We ran r2SCAN ΔSCF on r2SCAN+rVV10 geometries on a Si atom (bonded to 3 H and N) of intact adsorbed SiH3(NEt2) on a-HfO2 functionalized with OH at 6.7 groups/nm² (adsorption density 0.84 nm⁻²) (remark: not checked against measurements; one small patch, and a learned potential made the glass) and found that its core-level Si 2p3/2 binding-energy shift (relative to Si bonded to 3 H and N in gaseous SiH3(NEt2)) is -0.84 eV, its initial-state part of the Si 2p3/2 shift (relative to Si bonded to 3 H and N in gaseous SiH3(NEt2)) is 0.53 eV and its final-state (screening) part of the Si 2p3/2 shift (relative to Si bonded to 3 H and N in gaseous SiH3(NEt2)) is -1.37 eV.

When a Si atom (bonded to 3 H and N, and to 2 Cu of the surface) of intact adsorbed (di-sec-butylamino)silane on bare Cu(111) (coverage 1.14 per nm²) is calculated with RPBE ΔSCF on r2SCAN+rVV10 geometries (remark: not checked against measurements), the core-level Si 2p3/2 binding-energy shift (relative to Si bonded to 3 H and N in gaseous SiH3(NsBu2), after adding the adsorbate-free surface's work function) is -1.16 eV.

When a Si atom (in a molecule with no bond to the surface; bonded to O and 3 C) of intact adsorbed SiMe3(OEt) on Ru(0001), with a quarter layer of O in hcp hollows (2×2) (coverage 0.99 per nm²) is calculated with PBEsol ΔSCF on r2SCAN+rVV10 geometries (remark: not checked against measurements; the hole is probably overscreened in this small cell), the core-level Si 2p3/2 binding-energy shift (relative to Si bonded to O and 3 C in gaseous SiMe3(OEt), after adding the adsorbate-free surface's work function) is -0.13 eV.